[LDA on r2SCAN+rVV10 geometries] zero-bias junction of w-Ga0.67Sc0.33N(0001) with N-terminated NbN(111) on both sides, monodomain ordered-alloy ferroelectric (zigzag minority-cation chains) 8 cation layers thick, B1 NbN constrained to its in-plane lattice, abrupt interfaces (remark: not checked against measurements; the electrode is strained by up to 6.2%; an electrode reconstructed): out-of-plane electric field in the film (negative if it opposes the polarization) = -2.8 MV/cm
[r2SCAN+rVV10] adsorbed Co cluster of size n = 2 on Al(111), lowest in energy among the flat-lying isomers: shortest Co-Co distance within the cluster = 2.43 Å, shortest distance to a surface Al atom = 2.29 Å, net Hirshfeld spin moment on the cluster = 3.3 μB, adhesion energy against the free cluster frozen in this shape (positive if bound) = 5.13 eV
[optB88-vdW//rev-vdW-DF2] SiI2N(C(CH3)(NCH(CH3)2))(CH(CH3)2) adsorbed on a CoSi2(111) slab terminated by Si atoms (remark: the same calculation in rev-vdW-DF2 missed its lab check): formation energy (against CH4(g), NH3(g), SiH4(g), HI(g) and H2(g)) = 2.67 eV
[transition-state theory on r2SCAN+rVV10] bare tungsten(110), reaction HfCp(NMe2)3 → C11H22HfN3* + H* (by C-H scission; HfCp(NMe2)3 = (cyclopentadienyl)tris(dimethylamido)hafnium) at a full inhibitor layer of 2,2,6,6-tetramethyl-3,5-heptanedione (enol) (bound by Hthd → C11H19O2* + ½ H2; 1.3 per nm²), in-plane cell area 1.48 nm², pressure of the gas 10 Pa (remark: not checked against measurements; a product has no bond to the surface, and might desorb; with estimated vibrations): log10 of the reverse rate constant in s⁻¹ (250 °C) = 9.3
[r2SCAN] interstitial O2 in a-InGaZnO with In:Ga:Zn = 1:3:6, charge -1, as a superoxide ion, with O bonded to Zn at 2.08 Å, Ga at 2.32 Å, and O bonded to Ga at 2.21 Å (remark: a learned potential made the glass): O-O bond length = 1.321 Å, highest harmonic wavenumber of the defect's atoms, with the host held = 1190 cm-1, mean Bader charge of that O = -0.41 e
[r2SCAN+rVV10] perovskite SrTiO3 with 1 Sr replaced by Ba in a supercell of 4 formula units, (001) film at +2% biaxial strain, space group Pmm2 (remark: not checked against measurements; functionals give different space groups; for one orientation of the dopants): strain energy relative to the stress-free cell = 30.6 meV per formula unit, mean in-plane stress (positive if tensile) = 4.0 GPa
[RPBE on rescaled rev-vdW-DF2 geometries] outward nitrogen transport at the (111)-oriented rhodium surface, 1.8 N nm⁻², initial state: lowest-energy site 2.15–4.3 Å deep, final state: lowest-energy site ≤ 2.15 Å deep: overall barrier (without zero-point energy) = 1.59 eV
[harmonic transition-state theory on RPBE//rev-vdW-DF2] HCHO(ads) → CH2(ads) + O(ads) on the Co(0001) surface: log10 of the forward rate constant in s⁻¹ (200 °C) = 5.4, log10 of the forward rate constant in s⁻¹ (300 °C) = 6.7, log10 of the forward rate constant in s⁻¹ (400 °C) = 7.7, log10 of the backward rate constant in s⁻¹ (300 °C, per site at unit coverages) = 1.0, log10 of the reaction probability per collision from the gas (300 °C) = -8.5
[DD-r2SCAN] monoclinic ZrO2 (P21/c, #14), Te atom occupying an O lattice site (Te_O), O site surrounded by 4 Zr atoms averaging 2.21 Å away, m_tot(q = +6) = 0 μB, m_tot(q = +5) = 1 μB (remark: it has rearranged away from the named sites; one charge is never the lowest (negative U); an unsure charge correction; such values missed their lab check): vertical emission energy if radiative (electron capture at charge +6) = 2.00 eV
[ωB97M-V/SMD//B3LYP-D4] aqueous cleavage of the Si-N bond of SiF3-NHSiH3 (a cluster model of silicon nitride) by acetic acid, 3 additional explicit water molecules, 1 M etchant, associative mechanism (remark: this method missed its lab check; no saddle was found, so a constrained structure stands in for it): electronic energy of the first transition state relative to the separated reactants (Si-O forms) = -25.6 kJ/mol
[r2SCAN + SOC] C15 Laves phase BaPd2 (Fd-3m), r2SCAN structure: product ρλ of resistivity and mean free path (constant mean free path) = 58.1 ×10⁻¹⁶ Ω m²
[CCSD(T)//ωB97X-D3(BJ)] OH⁻ formation via N atom loss upon electron attachment to gas-phase N(OH) (remark: not checked against measurements): thermochemical threshold energy at 0 K = 1.14 eV
[rev-vdW-DF2] SiH(CH3)2 on Ru(0001) (remark: this method missed its lab check): formation energy (against CH4(g), SiH4(g) and H2(g)) = -1.59 eV
[PBE0-D3(BJ)] gas-phase reaction MoMeF5 → MoF5 + Me: Mo-C distance to the leaving ligand in the reactant = 2.117 Å, total Wiberg-Mayer bond order to the leaving ligand = 0.91, relaxed force constant of the bond that breaks = 202 N/m, Bader charge on the leaving ligand in the reactant = -0.08 e, electronic dissociation energy to unrelaxed fragments = 228 kJ/mol
[r2SCAN-D4/SMD//B3LYP-D4] Si-Ge bond oxidation by CH3CO3H(aq) (SiGe under native oxide, cluster model Si(OSiH3)(GeH3)2-GeH3), 3 additional explicit water molecules, 1 M etchant, single-step oxidation (remark: this method missed its lab check; ωB97M-V's barriers for Ge and SiGe are far above those from measured etch rates): Gibbs energy barrier at 25 °C (largest rise from the reactants or any minimum reached first) = 59.5 kJ/mol, log10 of the Eyring rate per bond in s⁻¹ (25 °C, 1 mol/L of etchant) = 2.4
[HSE06] 4H-SiC (P63mc, #186), F atom occupying a C lattice site (F_C), 4H polytype, charge 0, spin 1/2, on the quasi-cubic site of C, about Cs symmetry, nucleus: C with 4 Si at 1.87 to 1.89 Å, 4.4 Å from the atom with the most spin, mean of 2 alike: principal ¹³C hyperfine value (smallest in size) = 29.4 MHz, principal ¹³C hyperfine value (middle in size) = 29.4 MHz, principal ¹³C hyperfine value (largest in size) = 34.9 MHz, core-polarization part of the isotropic ¹³C hyperfine coupling = -1.24 MHz